Calculations on the reaction Mo(cht)(CO)3 → C10H7MoO3* + H* (by C-H scission; Mo(cht)(CO)3 = tricarbonyl(cycloheptatriene)molybdenum) on clean C54-TiSi₂(001) (A = 1.57 nm² per cell) with RPBE//r²SCAN+rVV10 (remark: r2SCAN+rVV10 missed its lab check on barriers; a lower path may exist; a lower, reacted state exists; includes a rearrangement of the surface; other bonds change too; the adsorbed molecule has a nearly broken bond; the slab has a lower form) yield an activation barrier (from the adsorbed state) of 1.44 eV.

With HSE06-D3(BJ)//r²SCAN+rVV10, we obtain for the reaction BCl3(g) + H* → BCl2* + HCl(g) (exchange with a surface group; the two bonds swap partners) at a surface Ge atom on H-covered Ge(110) (1.36 nm² cell) (remark: not checked against measurements) an activation barrier (from the adsorbed state) of 1.70 eV, a transition-state energy (relative to the separated reactants) of 1.33 eV, a reverse barrier (from the adsorbed products) of 0.91 eV and an overall barrier (largest rise from any state to a later one, desorption included) of 1.70 eV.

Calculations on the reaction GeH3CH3(g) → GeH2CH3* + H* (dissociative adsorption) at two bonded surface atoms (bare Si and bare Si) on H-covered Si(110) surface, apart from the reacting sites (A = 1.25 nm² per surface cell) with HSE06-D3(BJ)//r²SCAN+rVV10 with a CCSD(T) cluster correction (remark: r2SCAN+rVV10 missed its lab check on barriers) yield an activation barrier (from the adsorbed state) of 0.51 eV, a transition-state energy (relative to the separated reactants) of -0.01 eV, a reverse barrier of 2.48 eV and an overall barrier (largest rise from any state to a later one) of 0.51 eV.

With ωB97M-V//r²SCAN+rVV10, we obtain for the reaction HfCl4 → HfCl3* + Cl* on bare amorphous HfO2 (1.19 nm² cell) (remark: r2SCAN+rVV10 missed its lab check on barriers; an unconfirmed saddle; one patch of a glass that a learned potential made; other bonds change too; the adsorbed molecule has a nearly broken bond) an activation barrier (from the adsorbed state) of 0.03 eV.

Calculations on the reaction O-SiHCl2* + NH2 → O-SiCl2* + NH3 (hydrogen abstraction by a radical; following O-H* + SiHCl3 → O-SiHCl2* + HCl; the grafted Si is bonded to one O of the surface) on α-cristobalite SiO2(101) with 4.9 single silanols per nm² (1.63 nm² cell) with r²SCAN+rVV10 (remark: not checked against measurements; depends by tenths of an eV on whether the radical is hydrogen-bonded; depends on whether the radical takes a hydrogen bond) yield an activation barrier (from the adsorbed state) of 0.08 eV, a transition-state energy (relative to the separated reactants) of 0.03 eV, a reverse barrier (from the adsorbed products) of 0.87 eV and an overall barrier (largest rise from any state to a later one, desorption included) of 0.11 eV.

With ωB97M-V//r²SCAN+rVV10, we obtain for the reaction SiH4 → SiH3* + H* on a-Al₂O₃ (7.2 OH/nm²) (A = 1.11 nm² per cell) (remark: r2SCAN+rVV10 missed its lab check on barriers; includes a surface proton's move; one patch of a glass that a learned potential made; the slab has a lower form) an activation barrier (from the adsorbed state) of 1.10 eV.

With rev-vdW-DF2//r²SCAN+rVV10, we obtain for the reaction Ru(chd)(CO)3 → C9H7O3Ru* + H* (by C-H scission, on the surface's metal atoms; Ru(chd)(CO)3 = tricarbonyl(1,3-cyclohexadiene)ruthenium) at a full inhibitor layer of acetic acid (bound by AcOH → C2H3O2* + ½ H2; 5.6 per nm²) on clean TiN(100) (A = 1.78 nm² per cell) (remark: not checked against measurements; from a constrained structure, not a true saddle; its electronic state is in doubt) an activation barrier (from the adsorbed state) of 4.09 eV.

With rev-vdW-DF2//r²SCAN+rVV10, we obtain for the reaction N-H* + SiMe3Cl → N-SiMe3* + HCl (SiMe3Cl = chlorotrimethylsilane) on a-Si₃N₄ with 4.3 NH₂/nm² and 4.3 NH/nm² (A = 1.16 nm² per cell) (remark: r2SCAN+rVV10 missed its lab check on barriers; its edge-sharing tetrahedra may be unusually reactive; one patch of a glass that a learned potential made; the slab has a lower form) an activation barrier (from the adsorbed state) of 0.92 eV and a transition-state energy (relative to the separated reactants) of 0.40 eV.

With RPBE//r²SCAN+rVV10, we obtain for the reaction CoCp(CO)2 → Co(C5H5)(CO)* + CO* (dissociative adsorption) on bare Rh(111) (0.99 nm² cell) (remark: r2SCAN+rVV10 missed its lab check on barriers; its electronic state is in doubt; r2SCAN+rVV10's magnetism here may be an artefact) an activation barrier (from the adsorbed state) of 0.05 eV, a transition-state energy (relative to the separated reactants) of -0.99 eV and a reverse barrier of 0.52 eV.

Calculations on the etch step (*Ge)(*Si)Si(OH)2 + H2O(g) → (*Si)Si(OH)3 + *GeH (H2O breaking the Si-Ge back bond; once the site has reacted with 1 H2O) on Si₀.₅Ge₀.₅(100)-2×1 with one H saturating the dangling bond of each dimer atom (at the Si that starts bonded to O at 1.64, O at 1.65, Si at 2.36 and Ge at 2.40 Å, whose 2.40 Å bond breaks, 1.22 nm² cell) with r²SCAN+rVV10 (remark: this method missed its lab check on barriers; one random arrangement of the alloy) yield an activation barrier (from the adsorbed state) of 1.11 eV, a transition-state energy (relative to the separated reactants) of 0.60 eV and a reverse barrier of 1.30 eV.

With ωB97M-V//r²SCAN+rVV10, we obtain for the ligand transfer F* + SiHCl(CH3)2 → H* + SiFCl(CH3)2, which hands H to the added Al atom (originally bonded to 5 F) on α-AlF₃(011̄2) + 1 AlF₃ (surface area of 1.92 nm² per cell) (remark: r2SCAN+rVV10 missed its lab check on barriers; a lower path may exist; the barrier may be largely the molecule's release from another site) an activation barrier (from the adsorbed state) of 2.03 eV, a transition-state energy (relative to the separated reactants) of 0.95 eV, a reverse barrier (from the adsorbed products) of 2.05 eV and an overall barrier (largest rise from any state to a later one, desorption included) of 2.03 eV.

With HSE06-D3(BJ)//r²SCAN+rVV10, we obtain for the reaction O-H* + InCl3 → O-InCl2* + HCl (first ligand exchange) on amorphous InGaZnO4 with 6.9 OH per nm² (1.16 nm² cell) (remark: r2SCAN+rVV10 missed its lab check on barriers; a lower path may exist; one patch of a glass that a learned potential made) an activation barrier (from the adsorbed state) of 1.30 eV, a transition-state energy (relative to the separated reactants) of -0.93 eV, a reverse barrier (from the adsorbed products) of 0.05 eV and an overall barrier (largest rise from any state to a later one, desorption included) of 1.59 eV.

Calculations on the reaction NMe2* → NMe* + CH3* (ligand's decomposition on a metal; following HNMe2 → NMe2* + H) on pristine Mo(110) surface (A = 1.12 nm² per surface cell) with rev-vdW-DF2//r²SCAN+rVV10 yield an activation barrier of 1.31 eV and a reverse barrier of 2.65 eV.

With RPBE//r²SCAN+rVV10, we obtain for the ligand transfer F* + Si(CH3)4 → CH3* + SiF(CH3)3, which hands CH3 to a top Ga atom (originally bonded to 3 F and 2 O) on fluorinated β-phase Ga₂O₃(010) with 11.6 F per square nanometre (surface area of 1.37 nm² per cell) (remark: r2SCAN+rVV10 missed its lab check on barriers; a lower path may exist; the surface is metastable, as it has a lower form) an activation barrier (from the adsorbed state) of 0.44 eV, a transition-state energy (relative to the separated reactants) of 0.92 eV and a reverse barrier (from the adsorbed products) of 1.36 eV.

With r²SCAN on r²SCAN+rVV10 geometries, we obtain for the reaction Al-N + NH3 → Al-NH2 + H-N of one molecule with one Al-N bond in AlN with an amorphous structure (one typical site: 1.9 Å bond, attacked Al with 4 N neighbors, leaving N with 4 Al neighbors, angles to the bond 112°, 116° and 121°) (remark: barely checked against measurements; a learned potential made the glass; other bonds change too; probably about 0.2 eV too low, to judge by coupled cluster on molecules; the search is unsure in glasses with a metal; next to no barrier is left with zero-point energy; the attacked bond doesn't fully break) an activation barrier (from the molecule's lowest state beside the bond) of 0.11 eV.

Calculations on the reaction RuCp2 → Ru(C5H5)* + C5H5* (dissociative adsorption) on pristine Ta(110) surface (A = 1.23 nm² per surface cell) with rev-vdW-DF2//r²SCAN+rVV10 (remark: r2SCAN+rVV10 missed its lab check on barriers; a higher saddle may lie on the way; the saddle covers only a later part of the step) yield an activation barrier (from an intermediate) of 0.39 eV, a transition-state energy (relative to the separated reactants) of -2.79 eV and a reverse barrier of 1.54 eV.